Computed values

According to LAK, Cr3WSi8 (space group C222) (remark: doubtful: it includes the strain energy of another functional's geometry) has an enthalpy of mixing ΔH_mix from the Fddd end members CrSi2 and WSi2 of 15.36 meV/atom.